Computed values

MoO2Br2* → MoO2Br* + Br* on Mo(110) precovered with 5.3 Br/nm², 1.12 nm² of surface per periodic cell by harmonic transition-state theory on r2SCAN+rVV10//rev-vdW-DF2 (remark: the same calculation in rev-vdW-DF2 missed its lab check on clean surfaces' barriers; the layer rearranges into a higher form than its reference, and a lower one may exist; the barrier may be too high, as the path starts above the reactants' lowest state; may be too fast, as any rise to the separated fragments isn't counted) -> log10(k1/s⁻¹), forward step, T = 200 °C 7.3, log10(k1/s⁻¹), forward step, T = 300 °C 8.3, log10(k1/s⁻¹), forward step, T = 400 °C 8.9
reaction CH3C(CH2)C(CH3)CH3* → dmbd* + H* on Ru(10-15), dmbd: 2,3-dimethylbutadiene by harmonic transition-state theory on rev-vdW-DF2 (remark: this method missed its lab check on barriers) -> log10(k1/s⁻¹), forward step, T = 200 °C 13.0, log10(k1/s⁻¹), forward step, T = 300 °C 13.0, log10(k1/s⁻¹), forward step, T = 400 °C 13.0, 300 °C reverse rate constant per site at unit coverages, log10(k/s⁻¹) 6.9